Computed values

formula; symmetry; system; functional; remark; result
CO2 adsorbed on the CO-precovered Si-terminated Mo3Si(110) surface (3.0 CO/nm²); -; 1.35 nm² cell; rev-vdW-DF2; -; "net atoms-in-molecules (AIM) charge of the adsorbate -1.44 e; ΔWF on adsorption 0.23 eV; maximum harmonic vibrational wavenumber of the adsorbate 1309 cm-1"
surface-hydroxylated anatase TiO2(001) (4.7 OH_t/nm²); -; "O atom (in C3H9O3Ti; bonded to C and Ti, and to Ti of the surface) of the adsorbed product of the step O-H* + Ti(OMe)4 → O-Ti(OMe)3* + MeOH, coverage 0.78 per nm²"; r2SCAN on r2SCAN+rVV10 geometries; "the real surface's full reconstruction is left out; the product may have lower forms"; "Bader charge on O in the ground state -1.19 e; atoms-in-molecules (AIM) charge on O with the core vacancy present and its charge counted -0.73 e; number of electrons gained by the adsorbate on core-hole formation from Bader analysis, which overestimates the charge transfer 0.27"
bare RuAl(110); -; ordered monolayer of the thiol C7H8S (R-SH → RS* + ½ H2, R = benzyl), 3.99 molecules per nm², 2 per cell; optB88-vdW on rev-vdW-DF2 geometries; "this kind of calculation missed its lab check; r2SCAN+rVV10's magnetism here may be an artefact; such changes were mostly too negative; noisy by about 0.05 eV"; change in work function after coating (Δφ) -1.06 eV
wurtzite gallium nitride; -; Li_Ga–O_N pair, charge 0, spin 1/2, about Cs symmetry, nucleus: Ga with 4 N at 1.92 to 1.96 Å, 1.94 Å from the atom with the most spin, mean of 2 alike; PBEsol on HSE06 geometries; the isotropic part lacks core polarization; "A_iso(⁶⁹Ga) -66.2 MHz; Ga-69 dipolar hyperfine constant A_dip (A∥ = A_iso + 2A_dip) 1.90 MHz"
gaseous As(SiMe3)Cl2; -; name: dichloro(trimethylsilyl)arsine; binary-encounter-Bethe (BEB) theory on G0W0 levels//ωB97X-D3(BJ); not checked against measurements; peak position of the electron-impact ionization cross section 66 eV
Ti(C6H6)2(g) + 2 SiH3CH3(g) → TiSi2(s) + 2 C6H6(g) + 2 H2(g) + 2 CH4(g); -; -; r2SCAN+rVV10//rev-vdW-DF2; this method missed its lab check, putting depositions too far uphill; "electronic contribution to the reaction energy -2.33 eV; ΔG_rxn (200 °C, each gas at 1 bar) -3.81 eV; ΔG_rxn (300 °C, each gas at 1 bar) -4.13 eV; ΔG_rxn (400 °C, each gas at 1 bar) -4.44 eV"
gas-phase protolysis MoHCp(CO)3 + N2H4 → MoH(NH2NH)(CO)3 + CpH; -; -; transition-state theory with Eckart tunneling on PW6B95-D3(BJ)//ωB97X-D3(BJ); the same calculation in ωB97M-V missed its lab check on rates; "log10 rate constant (cm3 molecule-1 s-1, 100 °C, high-P limit) -34.5; log10 rate constant (cm3 molecule-1 s-1, 200 °C, high-P limit) -30.4; log10 rate constant (cm3 molecule-1 s-1, 300 °C, high-P limit) -27.7; log10 rate constant (cm3 molecule-1 s-1, 400 °C, high-P limit) -25.7"
substrate-free ZrO2 film 6 cation layers thick, cut parallel to the (-111) plane of the monoclinic P21/c crystal; -; bare, doped with 1 Al for Zr and 1 F for O per 44 Å² cell, dopants in the second cation layer; r2SCAN on r2SCAN+rVV10 geometries; not checked against measurements; "incorporation energy per Al (corundum-type α-Al2O3 and HF → monoclinic ZrO2 and H2O) 0.202 eV per Al; doping-induced shift of the dopant-side vacuum level relative to the far-side vacuum level 0.05 eV"
pristine (001) facet of m-HfO2; -; "Si atom (in C3H10NSi; bonded to N and 3 C) of reacted SiMe3(NHSiMe3) (split into C3H10NSi (on Hf) and C3H9Si (on O)), coverage 0.95 per nm²"; HSE06 ΔSCF on r2SCAN+rVV10 geometries; "its lab check passed, but had no case like this; the surface is metastable, as it has a lower form; other products may be lower"; BE(Si 2p3/2) relative to E_vac of the surface prior to adsorption (single-line experimental calibration) 105.75 eV
clean β-Si3N4(0001) slab; -; "C atom (in C2H6N; bonded to 3 H and N; 1.7 Å above the adsorbate-free surface's top heavy atom) of reacted Ti(NMe2)4 (split into C6H18N3Ti (on N and Si) and C2H6N (on Si)), coverage 0.67 per nm²"; r2SCAN on r2SCAN+rVV10 geometries; "the surface is metastable, as it has a lower form; other products may be lower"; "Bader charge on C in the ground state 0.33 e; atoms-in-molecules (AIM) charge on C with the core vacancy present and its charge counted -0.78 e; number of electrons gained by the adsorbate on core-hole formation from Bader analysis, which overestimates the charge transfer 0.15"
amorphous In-Ga-O with In:Ga = 1:2; -; "O atom (bonded to 3 In; 3.84 Å from the defect) at an O vacancy (charge 0; the missing O was bonded to 2 In and 1 Ga; nearest metals Ga at 1.5 Å, In at 1.8 Å, In at 2.3 Å, Ga at 3.4 Å and Ga at 3.4 Å)"; HSE06 on r2SCAN geometries; "such values missed their lab check; a learned potential made the glass"; ¹⁷O C_Q 5.96 MHz
hydroxylated α-Al2O3(1-102) slab bearing 4.1 terminal and 4.1 bridged OH per square nanometer of surface; -; band of the bend of OH bonded to Al (4 modes per cell) at the reacting site before the step O-H* + HfCl4 → O-HfCl3* + HCl, 1.2 nm² cell; r2SCAN+rVV10; not checked against measurements; IR intensity per cell with the field normal to the surface 75 km/mol
intermediate of the gas-phase ligand exchange Rh(EtCp)(CO)2 + AlH3 → RhH(CO)2 + AlH2(EtCp); -; singlet, with both the old and the new bonds; ωB97M-V//ωB97X-D3(BJ); not checked against measurements; enthalpy minus the summed enthalpies of the isolated reactants, all at 298 K -52.3 kJ/mol
gaseous Al2(NMe2)4(Me)2 in the saturated vapor over solid Al2(NMe2)4(Me)2; -; molecular crystal, space group P21/c, 4 formula units per primitive cell, hypothetical packing copied from the Ga analogue, an ordered model of a disordered crystal; r2SCAN+rVV10//rev-vdW-DF2; "the same calculation in rev-vdW-DF2 missed its lab check on differences between like compounds; melting and decomposition are ignored"; mole fraction in the saturated vapor at a total pressure of 1 Torr 1
monoclinic zirconia; -; Ta_Zr–H_i pair, in its lowest form at each charge; DD-r2SCAN; not checked against measurements; "relaxation volume of the defect with charge 0 -3.3 Å³; dE_f/dε for biaxial strain in the (001) plane, tension positive, q = 0 0 meV/%; dE_f/dε (uniaxial stress ∥ [100], tensile ε > 0, q = 0) 9 meV/%"
gaseous MnCp(CO)(OH2); -; name: aqua(carbonyl)(cyclopentadienyl)manganese; ωB97X-D3(BJ); a ground state's spin is unsure; "shortest Mn–C bond length (central atom to ligand) 1.935 Å; largest Mn–C separation between centre and ligand 2.395 Å; r(Mn-O) (center to ligand) 2.329 Å; angle between the Mn–C bond and the Mn–Cp centroid vector 147 deg; C-Mn-O bond angle 98 deg; Cp(centroid)–Mn–O 114 deg"
the gas-phase protolysis RhH2Cl + H2 → RhH3 + HCl; -; -; collision-limit rate theory on r2SCAN-D4//ωB97X-D3(BJ); "the same calculation in ωB97M-V missed its lab check on rates; no saddle was found, and the real rate may be far lower"; "log10 rate constant (upper bound, cm3 molecule-1 s-1, 100 °C, high-P limit) -13.1; log10 rate constant (upper bound, cm3 molecule-1 s-1, 200 °C, high-P limit) -12.2; log10 rate constant (upper bound, cm3 molecule-1 s-1, 300 °C, high-P limit) -11.6; log10 rate constant (upper bound, cm3 molecule-1 s-1, 400 °C, high-P limit) -11.2"
diamond cubic Si; Fd-3m; Au on Si's site next to interstitial Na, charge -1, spin 1/2, about C1 symmetry, nucleus: Si with 4 Si at 2.35 to 2.36 Å, 3.83 Å from the atom with the most spin; DD-PBE0 on HSE06 geometries; the isotropic part lacks core polarization; "²⁹Si Fermi contact term -21.0 MHz; ²⁹Si anisotropic hyperfine parameter b (with A∥ = a + 2b) -3.55 MHz"
CHCCHCC adsorbed on Ir(100); -; -; r2SCAN+rVV10//rev-vdW-DF2; the same calculation in rev-vdW-DF2 missed its lab check; formation energy relative to CH4(g) and H2(g) 5.46 eV
β-gallium oxide; -; Mg_Ga–N_O pair, charge +3, spin 1/2, on the O site with 3 Ga at a mean 1.91 Å and the Ga site with 6 O at a mean 2.00 Å, about C1 symmetry, nucleus: Ga with 4 O at 1.79 to 2.03 Å, 2.76 Å from the atom with the most spin; r2SCAN on HSE06 geometries; -; "⁶⁹Ga quadrupole coupling constant 60.1 MHz; Voronoi atomic spin population ρ 0.009 electrons"
rutile-phase GeO2 (space group P42/mnm) with 4.17% of the Ge atoms replaced by W (1.5×10²¹ cm⁻³); -; periodic array of neutral dopants, at the undoped r2SCAN lattice, site symmetry mmm, no spin-orbit coupling; r2SCAN; "not checked against measurements; another form is close in energy, and other methods may prefer it; one dopant per cell can't show mixed charge states; dopant states pin the Fermi level, so the carrier count is an estimate"; number of conduction electrons per impurity atom 0.04
C-type yttrium oxide; -; Ca_Y center, on the Y site with 6 O neighbours at a mean 2.28 Å, net spin 1 μB at charge 0 and 0 μB at charge -1; HSE06; "the same atoms are lower as another defect; the host also self-traps holes; from an extrapolated curve; such barriers missed their lab check, and real ones can be far lower"; "classical barrier to hole trapping by the defect in charge state -1, from configuration-coordinate curves 0.04 eV; Marcus activation energy for hole capture by the defect in charge state -1 0.06 eV"
amorphous In-Zn-O with In:Zn = 2:1; -; "O atom (bonded to 4 In; 2.99 Å from the defect) at interstitial H (charge -1; as a hydroxyl; nearest metals In at 2.4 Å, In at 2.7 Å, In at 2.7 Å, In at 2.8 Å and Zn at 2.8 Å)"; r2SCAN; "not checked against measurements; a learned potential made the glass; the structure isn't a minimum in HSE06; it may ionize in a larger cell; metals trap two of the electrons, and in HSE06 such forms are almost never as stable as charge +1; without the cell's charged background, about 0.2 eV higher per unit of positive charge; with the core hole its sign may differ"; "initial-state O 1s core-level shift (CLS) from the mean O binding energy in the defect-free film -0.20 eV; initial-state contribution to the O 1s binding energy shift, referenced to the same atom with no defect present -0.39 eV"
V_Si near the interface of Hf0.5Zr0.5O2 over SiO2 on Si(001); -; 1.7 Å into the Si from interface 1, the upper (001) face of Si against SiO2, at a site bonded to 4 Si; r2SCAN; "one site in one model; one charge is only metastable; a nearby site is lower; a lower state of another sort isn't counted; includes a wider rearrangement of the stack; not converged with the cell's size; the same calculation in HSE06 missed its lab check"; "0/-2 CTL with respect to the VBM of Si 1.12 eV; -1/-2 CTL with respect to the VBM of Si 1.20 eV"